Within DFT (PBEsol), CsLi2Sb [Amm2] is found to have a mean electron effective mass of 0.23 electron masses.

β-BaZrF6 ((001) biaxial strain, ε = -1.5%) was studied in DFT (PBEsol), where its energy relative to the unstrained cell equals 2.424 meV/atom and its mean in-plane stress, positive in tension equals -1.716 GPa.

Within r²SCAN+D4, Ba2NF [R-3m] (at 8 GPa) (remark: without LO-TO splitting) is found to have a highest zone-center phonon frequency of 427 cm⁻¹.

Within SevenNet-l3i5 (machine-learned potential), LaAgO3 [Ama2] (remark: without LO-TO splitting) is found to have a highest zone-center phonon frequency of 557 cm⁻¹.

Al2HfN [Immm] was studied in DFT (PBEsol), where its formation energy equals -0.61 eV per atom.

Within DFT (r2SCAN), ordered Li0.5Na0.5Cl [I-42d] is found to have a hole mass (harmonic mean over directions) of 1.825 m_e.

CsNaSeF6 [P312] ((0001) biaxial strain, ε = +2%) was studied in DFT (r2SCAN), where its energy relative to the unstrained cell equals 1.863 meV/atom and its mean in-plane stress, positive in tension equals 0.727 GPa.

RbLiWO4 [I-4] was studied in hybrid DFT (HSE06), where its calculated band gap equals 6.37 eV.